When the aqueous conversion of [In(C2H6O2)(H2O)5]³⁺ (octahedral, singlet, ligand bound by 1 alcohol OH, protonated at alcohol O and coordinated alcohol O) to [In(C2H6O2)(H2O)7]³⁺ (square antiprismatic, singlet, ligand bound by 1 alcohol OH, protonated at alcohol O and coordinated alcohol O) (balanced by liquid water; ligand, in any protonation state: ethylene glycol) is calculated with r2SCAN-D4/SMD//B3LYP-D4 with no outer waters (remark: not checked against measurements), the ΔG⦵ at 25 °C is 19.6 kJ/mol.
We ran PBE0-D3(BJ)/SMD//B3LYP-D4 with no outer waters on the aqueous conversion of [Ca(C2H4NO2)(H2O)5]⁺ (pentagonal bipyramidal, singlet, ligand bound by 2 carboxyl O) to [Ca(C2H4NO2)(H2O)6]⁺ (capped trigonal prismatic, singlet, ligand bound by 1 carboxyl O) (balanced by liquid water; ligand, in any protonation state: glycinate) (remark: not checked against measurements) and found that its ΔG⦵ at 25 °C is 0.4 kJ/mol.